DFT results

Zr₂Nb₂WC₅ (space group Cm), Lu-for-Zr substitution (site 2 of 2), site fraction 1/6
functional: r²SCAN
lattice constant a: 5.564 Å
b: 3.214 Å
c lattice constant: 13.26 Å
average nearest-neighbor distance at the 6-coordinate dopant site: 2.352 Å
change in cell volume per atom: 0.390 %

Li₂FeBr₄ (space group Cmmm), Cr-for-Fe substitution, site fraction 1/4
functional: GGA-PBEsol
remark: doubtful: the moment doesn't fit the electron count, so bands are partly filled on this k-mesh
calculated largest spacing between adjacent energy levels near the Fermi level: 0.594 eV
calculated energy of the lowest unoccupied state relative to the highest occupied state: 0.000 eV

Nb₃Ir (space group Pm3̄n)
functional: r²SCAN
density of states within about 0.4 eV of the Fermi energy: 0.692 states/eV per atom

TiNi₂Cu (space group Pmmn)
functional: r²SCAN
density of states within about 0.2 eV of the Fermi energy: 0.515 states/eV per atom

K₂CdGeO₄ (space group I4̄), (100) surface, 8.8-Å-thick slab
functional: LDA
conduction band minimum below the vacuum level: 3.9 eV

InBi2Se4 (space group R-3m), sheet, 2 layers
functional: rVV10
cleaving energy: 0.4 J m-2

stannite-type AZTS, Nb-for-Sn substitution, site fraction 1/4
functional: r²SCAN
lattice constant a: 5.501 Å
c lattice constant: 12.05 Å
average nearest-neighbor distance at the 4-coordinate dopant site: 2.347 Å
change in cell volume per atom: -0.545 %

K₄Ta₃BiO₁₂ (space group Im3̄m), neutral Ta-site vacancy, 40-site supercell
functional: HSE
M_tot per cell: 5 μ_B

Y₄CoGa₃ (space group Pmm2), neutral antisite Co on the Ga sublattice (site 2 of 3), 32-site supercell
functional: HISS
density of states within about 0.4 eV of the Fermi energy: 0.688 states/eV per atom

NpAsTe (space group P4/nmm), (100) surface, 8.1-Å-thick slab
functional: optB86b-vdW+SOC
work function: 4.1 eV

Na₂Cu₂ZrS₄ (space group C2/m), (001) surface, 19.5-Å-thick slab
functional: HSE12s
remark: doubtful: the run may have ended in a false, metastable or unconverged electronic or spin state
conduction band minimum below the vacuum level: 2.5 eV

PdZn₅ (space group Amm2), (010) surface, 4.2-Å-thick slab
functional: GGA-PBEsol
E_surf: 1.3 J m-2